Computed values

Compound; Space group; Case; Theory; Remark; Result
the reaction AlCpCl* → AlCl* + (Cp)* on Al/Cu-terminated θ-CuAl2(101); -; -; harmonic transition-state theory on RPBE//rev-vdW-DF2; -; "log10 of the forward rate constant in s⁻¹ (200 °C) 8.4; log10 of the forward rate constant in s⁻¹ (300 °C) 9.1; log10 of the forward rate constant in s⁻¹ (400 °C) 9.6; log10 of the backward rate constant in s⁻¹ (300 °C, per site at unit coverages) 10.3"
thermal ALD of ZrSi2 on Si-terminated ZrSi2(021) (axes c < a < b) from Zr(CH3O)(MeCp)2(CH3), then SiH4; -; doses: 10 Pa for 2 s then 100 Pa for 10 s, with 5 s purges; a mean-field microkinetic model on RPBE//rev-vdW-DF2 (worse than guessing on published processes); "this model missed its lab check; the model has no sink for the precursor's carbon, so any that stays limits growth; no growth of ZrSi2, with solid SiC favoured; that may be false, as this functional puts deposition too far uphill"; "net Si growth per cycle (300 °C) 0.0059 atoms/nm²; net Zr growth per cycle (300 °C) 0.00 atoms/nm²"
reconstructed clean m-HfO2(001) surface; -; recoil ejection of O from the surface, one trajectory with 13.89 eV imparted along the outward normal to O lying 2.13 Å below the uppermost atom and held to the surface by 4 O-Hf bonds, 1.06 nm² surface cell at 0 K; r2SCAN molecular dynamics; -; "greatest force pulling the O back 4.90 eV/Å; rise of the O at the greatest force 2.05 Å; angle of its flight from the normal (as the O comes clear) 25 degrees; kinetic energy of its lateral motion (as the O comes clear) 0.16 eV; kinetic energy of the slab (as the O comes clear) 1.63 eV; largest displacement in the slab (as the O comes clear) 0.40 Å"
amorphous Si3N4 with 4.3 NH2 and 4.3 NH per nm²; -; "band of the antisymmetric N-H stretch of NH2 bonded to Si (the lower in wavenumber of 2 such; one mode per cell) at the reacting site before the step N-H* + SiMe3(NMe2) → N-SiMe3* + HNMe2, 1.2 nm² cell"; rev-vdW-DF2; "such values missed their lab check in r2SCAN+rVV10; one small patch, and a learned potential made the glass"; harmonic wavenumber 3451 cm-1
GaP; -; tantalum replacing gallium (Ta_Ga), spin magnetic moments of 1 and 2 μB in charge states +1 and 0, respectively; DD-r2SCAN; such values missed their lab check; "relaxation energy (charge +1, from the geometry of charge 0) 0.11 eV; Huang Rhys factor (charge +1, from the geometry of charge 0) 4.1; effective phonon energy (charge +1, along the +1/0 configuration coordinate) 24 meV; relaxation energy (charge 0, from the geometry of charge +1) 0.11 eV; Huang Rhys factor (charge 0, from the geometry of charge +1) 4.1; effective phonon energy (charge 0, along the +1/0 configuration coordinate) 24 meV"
AsB; F-43m, No. 216; pulled along [100] under a steady isostatic pressure of 4 GPa, otherwise free to deform, stress and strain zeroed after pressurization; DFT-r2SCAN; -; "true tensile stress (at 30% tensile strain) 57.7 GPa; true tensile stress (at 32.5% tensile strain) 58.1 GPa; true tensile stress (at 35% tensile strain) 57.5 GPa; true tensile stress (at 37.5% tensile strain) 55.8 GPa"
IrO2; P4_2/mnm, No. 136; palladium hopping between interstitial positions; PBEsol on r2SCAN geometries; not checked against measurements; "migration barrier (along [001]) 0.13 eV; migration barrier (in all three dimensions) 2.01 eV; solution energy at the highest saddle (against bulk Pd) 5.50 eV"
amorphous In-Ga-Zn-O (In:Ga:Zn = 3:1:1); -; "O atom (bonded to 2 In and 2 Zn; 3.46 Å from the defect) at an O vacancy (charge +2; the missing O was bonded to 2 In and 2 Zn; nearest metals In at 2.0 Å, In at 2.2 Å, Zn at 2.6 Å, Zn at 2.9 Å and Zn at 3.1 Å)"; DFT-r2SCAN; "not checked against measurements; a learned potential made the glass; includes a lasting rearrangement of the glass; without the cell's charged background, about 0.2 eV higher per unit of positive charge; with the core hole its sign may differ"; "initial-state O 1s binding-energy shift (relative to its element's mean in the defect-free film) -0.21 eV; initial-state O 1s binding-energy shift (relative to the same atom without the defect) 0.23 eV"
gallium zinc oxide (amorphous, 2 Ga per 1 Zn); -; "O atom (of a hydroxyl; neighbours Ga at 1.88 Å (which has 4 O), Ga at 1.88 Å (4 O); H at 1.015 Å; 1.01 Å from the defect) at interstitial H (charge +1; as a hydroxyl; nearest metals Ga at 2.4 Å, Ga at 2.6 Å, Zn at 2.6 Å, Ga at 2.6 Å and Zn at 3.2 Å)"; r2SCAN with half a core hole; "such values missed their lab check; a learned potential made the glass"; "shift of the onset of the O K-edge absorption (relative to the same atom without the defect) 1.65 eV; shift of the centroid of the O K-edge absorption (relative to the same atom without the defect) 1.54 eV"
BaZrO3; Pm-3m; cubic perovskite structure, in tension along [100], other stresses relaxed; RPBE; -; "true tensile stress (at 1% tensile strain) 2.20 GPa; true tensile stress (at 2.5% tensile strain) 5.10 GPa"
amorphous In-Ga-Zn-O (In:Ga:Zn = 1:4:1); -; "Ga atom (bonded to 4 O; 3.16 Å from the defect) at interstitial H (charge -1; as H on metal; nearest metals Ga at 1.7 Å, Zn at 1.9 Å, Ga at 2.5 Å, Ga at 2.6 Å and Ga at 3.2 Å)"; DFT-r2SCAN; "not checked against measurements; a learned potential made the glass; usually not the lowest form at this charge; without the cell's charged background, about 0.2 eV higher per unit of positive charge; with the core hole its sign may differ"; "initial-state Ga 1s binding-energy shift (relative to its element's mean in the defect-free film) -0.07 eV; initial-state Ga 1s binding-energy shift (relative to the same atom without the defect) -0.18 eV"
HfO4Zr; Pc, No. 7; magnesium–nitrogen defect pair (Mg_Hf–N_O), polar orthorhombic phase, Hf and Zr in alternate (001) planes, charge +2, at a 3-fold site of O, C1 symmetry, local vibrational mode: the 2nd highest of 2, an asymmetric O-N-O stretch; DFT-r2SCAN; its lab check passed, but had no case like this; isotope shift of the harmonic wavenumber (¹⁵N in place of ¹⁴N at the defect's N) -18.3 cm-1
Sn:MgZnO2 (Pmc2₁) at [Sn] = 6.6×10²⁰ cm⁻³, i.e. 3.12% of the Zn sites; -; ordered alloy, periodic array of neutral dopants, at the undoped r2SCAN lattice, site symmetry m; DFT-r2SCAN; not checked against measurements; "mean nearest-neighbor distance of Sn 2.240 Å; shortest nearest-neighbor distance of Sn 2.151 Å; longest nearest-neighbor distance of Sn 2.490 Å; displacement of Sn from the lattice site 0.15 Å; mean nearest-neighbor distance of the replaced atom in the undoped host 1.982 Å"
Sc(Me-amd)Cp2 adsorbed on Al/Sc-terminated Al3Sc(111) precovered with 2.5 CH3CH(CH2)CH3 per nm²; -; 2.03 nm² cell, Me-amd: N,N'-dimethylacetamidinate; RPBE//rev-vdW-DF2; the same calculation in rev-vdW-DF2 missed its lab check on clean surfaces; "adsorption energy (negative if bound) 0.71 eV; change in adsorption energy from the clean surface (positive if weaker) 0.58 eV"
single W impurity in porous organosilicate glass (SiCOH) with methyl groups numbering two-thirds of the Si atoms; -; for q = +2, averaged over cells with only the lowest-energy site of each counted; DFT-r2SCAN; "this method missed its lab check; the glass is a bond-switching model"; distance from W to its nearest atom 1.67 Å
4H-CSi; P6_3mc, No. 186; fluorine–gallium defect pair (F_C–Ga_Si), 4H polytype, charge +1, spin 1/2, on the hexagonal site of Si and the quasi-cubic site of C, about C1 symmetry, nucleus: Si with 3 C at 1.85 to 1.86 Å, with the most spin; r2SCAN on HSE06 geometries; "this charge is never the stable one; the isotropic part lacks core polarization"; "isotropic ²⁹Si hyperfine coupling a -308 MHz; axial ²⁹Si hyperfine coupling b (A∥ = a + 2b) -56.4 MHz"
Be-Sn codoped zincblende GaN with 12.5% and 12.5% of the cations replaced, respectively; -; cell and ions relaxed to zero stress, single Ga36Be6Sn6N48 SQS cell; r2SCAN+rVV10; not checked against measurements; lattice constant a 4.484 Å
[VO(C2O4)(H2O)3] (solvent: water); -; "distorted octahedral, doublet, ligand bound by 2 carboxyl O; ligand, in any protonation state: oxalate"; ωB97M-V/SMD//B3LYP-D4 with no outer waters; -; "HOMO energy -9.746 eV; LUMO energy (may be a diffuse state) 0.274 eV; continuum solvation energy -290.5 kJ/mol; dipole moment 24.88 D"
(101) surface of α-cristobalite SiO2 with 4.9 Q³ silanols/nm²; -; gain peak (mostly the S-H stretch of weakly hydrogen-bonded SH bonded to Mo) in the infrared difference spectrum (after less before, reacting groups only, field normal to the surface, 20 cm-1 line width) of the step O-MoOCl3* + H2S → O-MoOCl2(SH)* + HCl (earlier: MoOCl4 binds at O-H and loses Cl as HCl), 1.6 nm² surface cell; r2SCAN+rVV10; "not checked against measurements; the product may have lower forms"; infrared intensity gained (per cell, as that of one line of the same height) 7.4 km/mol
SiO2 (nitrided) on SiC (4H polytype, polar planes); -; "C atom (bonded to 1 O at 1.43 Å and 3 Si at 1.91 to 1.95 Å; 3.1 Å from the defect's centre; 0.8 Å into the 4H-SiC from the interface at the C face (000-1) of 4H-SiC) at interstitial H (charge +1; 0.1 Å into the amorphous SiO2 from the interface at the C face (000-1) of 4H-SiC) in a stack"; DFT-HSE06; one small model of the interface; intrinsic-atomic-orbital (IAO) charge of C (ground state) -0.55 e
Ni2Si; Pnma, No. 62; cobalt diffusion via vacancies, at a Ni lattice site with a paired Ni vacancy, cell axes ordered b < a < c; RPBE on r2SCAN geometries; -; magnetic moment of Co (at the transition state) 0.14 μB
an α-In2Se3-type monolayer of In2SSe2 (S-In-Se-In-Se from the bottom); -; the polar form is the one with its fourfold metal below, in a form with sixfold metals and the middle anion off-centre, on its own relaxed lattice; DFT-PBEsol; not checked against measurements; energy relative to the polar form -62.64 meV per 5-atom cell
baddeleyite (O2Zr); -; scandium–yttrium defect pair (Sc_Zr–Y_Zr), charge -1, spin 1/2, about C1 symmetry, nucleus: O with 1 Sc at 2.15 Å, 1 Zr at 2.18 Å and 1 Y at 2.36 Å, with the most spin; r2SCAN on HSE06 geometries; this charge is never the stable one; "quadrupole coupling eQVzz/h of ¹⁷O -13.6 MHz; net spin on the atom (in its Voronoi cell) 0.754 electrons"
oxidation of the Ga–As bond in the GaAs cluster model Ga(OH)2(H2O)-AsH2 by H2O2 in aqueous solution; -; 1 explicit waters beyond the reactants, c(etchant) = 1 mol/L, multistep oxidation; ωB97M-V/SMD//B3LYP-D4; "this method missed its lab check; probably too high, as this functional overestimates saddles with a long O-O bond; includes the metal's uptake of water; the metal may hold too few waters"; electronic energy of the third transition state relative to the separated reactants (As-O forms, Ga-As breaks, O-O breaks and H transfer) 64.7 kJ/mol
pristine iridium (111) substrate; -; "N atom (bonded to 2 C and Si; one of 2 alike) of intact adsorbed SiH2(NEt2)2, 0.63 nm⁻² coverage"; r2SCAN+rVV10; at best metastable, as a reacted form is lower; "shortest bond length N-C 1.43 Å; longest bond length N-C 1.46 Å; bond length N-Si 1.73 Å; height above the adsorbate-free surface's top heavy atom 4.0 Å"
additional Br atom in a-WN; -; in one cell, at the most stable site, with nearby atoms W 2.62, W 2.65, N 2.77, N 2.97, W 2.99, W 3.03, W 3.06, W 3.10, W 3.26, W 3.27 Å away, without zero-point energy; RPBE on rescaled r2SCAN geometries; "not checked against measurements; the glass itself settled at a site, which makes this unsure; a most stable site has a host atom moved to another place, and a lower one may have been missed; a learned potential made the glass"; solution energy at the most stable site (per atom, from Br2 gas) 0.19 eV
an extra In atom in amorphous Ga2O3; -; charge +3, mean over cells; DFT-r2SCAN; a learned potential made the glass; "Bader charge of In (at the start of migration) 1.98 e; net spin moment (at the start of migration) 0.0 μB; distance from In to its nearest atom (at the start of migration) 2.08 Å; strain energy of the glass (at the start of migration) 5.00 eV"
the gas-phase ligand exchange WH2(O)F2 + BH3 → WH3(O)F + BH2F; -; -; ωB97X-D3(BJ); -; "W-H distance (new bond in the first product) 1.69 Å; W-H Mayer bond order (new bond in the first product) 0.96; Hirshfeld charge on the W in the first product 0.67 e; B-F distance (new bond in the second product) 1.32 Å; B-F Mayer bond order (new bond in the second product) 1.21; Hirshfeld charge on the B in the second product 0.26 e"
rutile (O2Ti); -; aluminum–gallium defect pair (Al_Ti–Ga_Ti), charge -1, spin 1/2, about C1 symmetry, nucleus: Al with 6 O at 1.86 to 1.96 Å, part of the defect, 1.96 Å from the atom with the most spin; PBEsol on HSE06 geometries; "this charge is never the stable one; the isotropic part lacks core polarization"; "isotropic ²⁷Al hyperfine coupling a -15.9 MHz; axial ²⁷Al hyperfine coupling b (A∥ = a + 2b) 0.62 MHz"
CH2NH2* fragmentation step giving CH2* + NH2* on a RuAl(110) slab with an Al/Ru mixed termination; -; -; r2SCAN+rVV10//rev-vdW-DF2; "the same calculation in rev-vdW-DF2 missed its lab check; the slab's lower magnetic state isn't used; further bonds break past the saddle"; activation barrier from the adsorbed reactant 0.86 eV
a-SiO2 of ordinary density, built by bond switching, containing one interstitial Mo atom; -; for q = 0, averaged over cells with only the lowest-energy site of each counted; DD-PBE0 on r2SCAN geometries; "not checked against measurements; the glass is a bond-switching model"; solution energy (against a free Mo atom) -0.48 eV
the transition state of the gas-phase protolysis Al(CH3CH(CH3)O)(CH3)2 + CH3SH → Al(CH3CH(CH3)O)(CH3S)(CH3) + CH4; -; singlet path; ωB97X-D3(BJ); -; "magnitude of the imaginary frequency 1217 cm-1; Al-H distance (additional bond between the two reactants) 1.83 Å; Al-H Mayer bond order (additional bond between the two reactants) 0.15; total Hirshfeld charge on the first reactant's atoms -0.06 e"